Calculated properties

When Mg3CrN4 in Pmn2_1 (for T = 300 K) is calculated with r²SCAN, the median mean free path of heat carriers is 96 nm, the thermal-conductivity-weighted median phonon group velocity is 4.3 km s⁻¹ and the median τph (heat carriers) is 20 ps.

When HgP2 in Pna21 is calculated with r2SCAN with spin–orbit coupling, the σ/τ at zero doping and T = 900 K is 0.0018 ×10¹⁸ per Ω m s.

We ran r²SCAN on Y3Ag4Ge4 in Immm and found that its phonon cutoff energy is 28 meV.

We ran r²SCAN on ZnIn2GeN4 in I-42m and found that its position of the strongest infrared absorption band is 529 cm^-1, its IR intensity of the most intense mode is 2631 km/mol, its total infrared intensity is 7655 km/mol and its highest LO frequency of the IR-active modes is 715 cm^-1.

When GeSi in Pmma is calculated with r²SCAN, the high-frequency relative permittivity is 13.4, the ionic dielectric constant is 0.02, the optical refractive index is 3.66, the birefringence is 0.018, the below-bandgap Fresnel reflectance is 0.326 and the electronic dipole polarizability is 8.21 Å³ per formula unit.

When Eu2MnSi2O7 in P-421m (at 300 K) is calculated with r2SCAN+U, the lattice thermal conductivity κL of an individual 100 nm crystallite along the a axis is 0.94 W/m-K, the lattice thermal conductivity κL of an individual 100 nm crystallite along the b axis is 0.94 W/m-K and the intragrain lattice thermal conductivity along c for a grain size of 100 nm is 0.77 W/m-K.

We ran r²SCAN on TiAl3-type VPt3 (for T = 300 K) and found that its 3rd-order/2nd-order force ratio in percent for thermal displacements with classical statistics is 16, its % of heat-carrying phonon scattering from 4ph processes is 8 and its Wigner coherence term as a percentage of total κL is 2.

We ran r2SCAN with spin–orbit coupling on p-type conduction in Ga3O3(PO4) in R3m and found that its thermoelectric power at 900 K and a carrier density of 1e+18 cm⁻³ is 875 uV/K, its thermoelectric power at 900 K and a carrier density of 1e+19 cm⁻³ is 677 uV/K, its thermoelectric power at 900 K and a carrier density of 1e+20 cm⁻³ is 479 uV/K and its thermoelectric power at 900 K and a carrier density of 1e+21 cm⁻³ is 281 uV/K.

When InB4O7 in Pmn2_1 is calculated with r2SCAN and HSE06, the elastic stiffness C44 is 89.0 GPa, the elastic stiffness C55 is 119 GPa and the elastic stiffness C66 is 111 GPa.

When p-type conduction in Rb2Al2Sb2O7 in P-3m1 is calculated with HSE06 with spin–orbit coupling, the maximum S²σ/τ at room temperature is 13 ×10¹⁰ W/(m K² s), the maximum S²σ/τ at 600 K is 16 ×10¹⁰ W/(m K² s) and the maximum S²σ/τ at 900 K is 19 ×10¹⁰ W/(m K² s).

We ran r2SCAN+U on K2NiF4 in I4/mmm and found that its root-mean-square displacement of K along one axis at 298 K is 0.119 Å, its root-mean-square displacement of Ni along one axis at 298 K is 0.080 Å and its root-mean-square displacement of F along one axis at 298 K is 0.120 Å.

We ran HSE06 with spin–orbit coupling on p-type conduction in HfOS in P2_13 and found that its thermoelectric power at 900 K and a carrier density of 1e+18 cm⁻³ is 704 uV/K, its thermoelectric power at 900 K and a carrier density of 1e+19 cm⁻³ is 506 uV/K, its thermoelectric power at 900 K and a carrier density of 1e+20 cm⁻³ is 312 uV/K and its thermoelectric power at 900 K and a carrier density of 1e+21 cm⁻³ is 145 uV/K.

We ran r2SCAN and r2SCAN+rVV10 on YAgTe2 in P-421m (remark: signs depend on the cell's orientation) and found that its electro-optic coefficient r41 is 0.90 pm/V and its electro-optic coefficient r63 is 0.08 pm/V.

When In2GeTe4 in I-4 is calculated with r2SCAN with spin–orbit coupling (remark: The undoped crystal's own electrons and holes change the coefficient by 10 μV/K or more up to 10¹⁸ per cm³ at 600 K and up to 10¹⁹ at 900 K, and the second set's often at heavier doping and lower temperature too. Those values, of which some even have their sign reversed, hang on the gap, and on giving electrons and holes the same relaxation time. r2SCAN usually makes a gap too narrow. HSE06 gives these bands a gap of 0.99 eV), the a-axis electrical conductivity per relaxation time σ/τ of the undoped material at 600 K is 0.015 ×10¹⁸ per Ω m s, the a-axis electrical conductivity per relaxation time σ/τ of the undoped material at 900 K is 0.29 ×10¹⁸ per Ω m s, the intrinsic electrical conductivity in the c direction divided by the relaxation time at 600 K is 0.0072 ×10¹⁸ per Ω m s and the intrinsic electrical conductivity in the c direction divided by the relaxation time at 900 K is 0.13 ×10¹⁸ per Ω m s.

When LaGaTeO6 in P-31c (for T = 300 K) is calculated with r²SCAN, the lattice thermal conductivity along the a axis is 7.5 W/m-K, the lattice thermal conductivity along the b axis is 7.5 W/m-K and the c-axis lattice thermal conductivity is 5.9 W/m-K.

We ran r²SCAN on LiUNbO6 in P2_1/c (for T = 300 K) and found that its lattice thermal conductivity along the a axis is 2.0 W/m-K, its lattice thermal conductivity along the b axis is 3.9 W/m-K and its c-axis lattice thermal conductivity is 4.2 W/m-K.

We ran PBEsol with spin–orbit coupling on TiOsP in P-62m and found that its plasma frequency along the a axis is 1.7 eV and its c-axis plasma frequency is 4.0 eV.

We ran r²SCAN on Ca2ZrS4 in Pbam and found that its highest LO frequency of the IR-active modes is 368 cm^-1.

When RbSmP4O12 in C2/c is calculated with r²SCAN, the rms vibrational amplitude of P in the a direction at 298 K is 0.074 Å, the rms displacement of P along the b axis at 298 K is 0.088 Å, the u_rms of P along c at 298 K is 0.081 Å, the rms vibrational amplitude of O in the a direction at 298 K is 0.104 Å, the rms displacement of O along the b axis at 298 K is 0.112 Å and the u_rms of O along c at 298 K is 0.109 Å.

We ran r2SCAN+rVV10 on CdZnTe2 in P3m1 and found that its root-mean-square displacement of Cd along one axis at 298 K is 0.150 Å, its root-mean-square displacement of Zn along one axis at 298 K is 0.135 Å and its root-mean-square displacement of Te along one axis at 298 K is 0.122 Å.

We ran r2SCAN+rVV10 on Cs2Pt3S4 in Fmmm (for T = 600 K) and found that its 3rd-order/2nd-order force ratio in percent for thermal displacements with classical statistics is 28, its % of heat-carrying phonon scattering from 4ph processes is 21 and its Wigner coherence term as a percentage of total κL is 7.

When LiInMo2O8 in C2/c is calculated with r²SCAN, the root-mean-square displacement of Li along one axis at 0 K is 0.096 Å, the root-mean-square displacement of In along one axis at 0 K is 0.033 Å, the root-mean-square displacement of Mo along one axis at 0 K is 0.033 Å and the root-mean-square displacement of O along one axis at 0 K is 0.057 Å.

We ran r²SCAN on Cu2SiSe3 in Cc (remark: signs depend on the cell's orientation) and found that its piezoelectric constant e11 is 0.05 C/m2, its piezoelectric constant e12 is 0.01 C/m2, its piezoelectric constant e13 is -0.06 C/m2, its piezoelectric constant e15 is -0.01 C/m2, its piezoelectric constant e24 is 0.02 C/m2 and its piezoelectric constant e26 is -0.01 C/m2.

When scheelite-type BaMoO4 (for T = 300 K) is calculated with r²SCAN, the median mean free path of heat carriers is 15 nm, the thermal-conductivity-weighted median phonon group velocity is 2.2 km s⁻¹ and the median τph (heat carriers) is 6.4 ps.